Computed values

## reaction AlH2(Cp)* → AlH(Cp)* + H* on Al/Ir-terminated IrAl(110)
harmonic transition-state theory on rev-vdW-DF2 results
remark: this method missed its lab check on barriers; a bond is so stretched that an adsorbate may be little more than its pieces; the saddle has no imaginary mode on a rigid slab
base-10 logarithm of the forward reaction rate constant in s⁻¹ at 200 °C: 11.0
base-10 logarithm of the forward reaction rate constant in s⁻¹ at 300 °C: 11.4
base-10 logarithm of the forward reaction rate constant in s⁻¹ at 400 °C: 11.6

## θ-Al2O3 (C2/m), vacancy of O next to interstitial H, charge -1, at a 3-fold site of O, Cs symmetry, local vibrational mode: the 2nd highest of 3
r²SCAN results
mode kinetic energy fraction on the defect H: 0.96

## wurtzite GaN (P63mc), B on Ga's site next to F on N's site, in its lowest form at each charge
r²SCAN results
remark: not checked against measurements
lowest of the three principal elastic dipole components, charge +2, Fermi level pinned to the VBM (positive = lattice dilation): -13.2 eV
median eigenvalue of P<sub>ij</sub> for q = +2 and E<sub>F</sub> = E<sub>v</sub> (positive = lattice expansion): -6.2 eV
largest principal value of the elastic dipole tensor in charge state +2 with the Fermi level at the VBM (positive for lattice expansion): 5.8 eV

## isolated slab with 4 metal-atom layers built from bulk ferroelectric Pca21 HfO<sub>2</sub> in the (111) orientation, polar c axis, bare surfaces
r2SCAN+rVV10 results
remark: not checked against measurements
interlayer spacing between cation layers 1 and 2 (numbered from the positively polarized surface): 2.945 angstrom
interlayer spacing between cation layers 2 and 3 (numbered from the positively polarized surface): 2.955 angstrom
interlayer spacing between cation layers 3 and 4 (numbered from the positively polarized surface): 2.942 angstrom